Computed values

LaAg4Al (Cmmm) | DFT-r2SCAN | colour CIELAB (L*): 82 | colour CIELAB (a*): 1 | colour CIELAB (b*): 15 | colour CIELAB (C*): 15